Simulation summary

Q: What does ωB97M-V/SMD//B3LYP-D4 give for the aqueous cleavage of the Si-O bond of Si(CH=CH2)(CH3)2-OSiH3 (a cluster model of a silylated oxide or low-k film) by water (helped by H3PO4) (3 further explicit waters, etchant at 1 mol/L, associative path) (remark: this method missed its lab check)?
A: The Gibbs free energy of the reactant complex relative to the separated reactants at 25 °C is 20.2 kJ/mol, the free energy of activation from the separated reactants to the first transition state at 25 °C (Si–O bond formation with 2 hydrogen transfers) is 102.3 kJ/mol, the ΔG(INT) vs. separated reactants (adduct, 25 °C) is 100.5 kJ/mol and the ΔG of the product complex vs. separated reactants (25 °C) is 35.2 kJ/mol.

Q: What does ωB97M-V/C-PCM//B3LYP-D4 give for H3PO4 attack on a Ti(OH)F2-OTi(OH)3 cluster representing TiO2 with Ti–O bond rupture in aqueous medium (3 added explicit waters, c(etchant) = 1 mol/L, via initial addition of the new group to the metal) (remark: this method missed its lab check; includes the metal's uptake of water; the metal may hold too few waters; forms with a further bridge, which can be much lower, were left out)?
A: The Gibbs free energy of the reactant complex relative to the separated reactants at 25 °C is -41.6 kJ/mol, the relative Gibbs energy of TS1 (Ti-O formation, 25 °C, separated reactants taken as zero) is -29.1 kJ/mol, the relative free energy ΔG of IM1 at 25 °C (bond still intact, new ligand other than water at the metal centre, separated reactants taken as zero) is -77.8 kJ/mol, the G_rel(TS2) at 25 °C (Ti–O bond making, isolated reactants = 0) is -46.0 kJ/mol, the G_rel of intermediate 2 after coordination of a new non-water ligand to the metal and before bond cleavage (25 °C, reference: separated reactants) is -63.7 kJ/mol and the Gibbs free energy of TS3 (2 H transfers) relative to the separated reactants at 25 °C is -4.2 kJ/mol.